Calculated properties

r²SCAN+rVV10 run on LiPtBr4 (P21/c) finished: unsigned on-site spin magnetic moment (Pt, w/ SOC) = 0.47 μB
r²SCAN+rVV10 run on orthorhombic AgK2LiSe2 (Ibam) finished: conduction-band effective mass = 0.26 m_0